Calculated properties

When an O atom (bonded to 2 Ga and 1 Zn at 1.84 to 2.07 Å) in amorphous InGaZnO4 of low density (4.75 g/cm³) (defect-free, quenched sample 8) is calculated with LAK on r2SCAN geometries (remark: such values missed their lab check; a learned potential made the glass), the electric quadrupole coupling constant C_Q of the O-17 nucleus is 4.59 MHz.

We ran transition-state theory on HSE06-D3(BJ)//r2SCAN+rVV10 on tetrakis(tert-butoxo)hafnium adsorbed on a full inhibitor layer of bis(dimethylamino)dimethylsilane (bound by SiMe2(NMe2)2 + H* → SiC4H12N* + C2H7N; 2.1 per nm²), less one molecule per cell, on amorphous SiO2 surface bearing 4.1 OH groups per nm² (A = 1.45 nm², P = 10 Pa) (remark: not checked against measurements; crowded by its periodic images; one patch of a glass that a learned potential made; the reference layer relaxed to a lower form; the slab has a lower form; with estimated vibrations) and found that its log10 of the equilibrium fractional coverage of the molecular (non-dissociated) precursor state at 250 °C, ignoring its reactions is -7.1.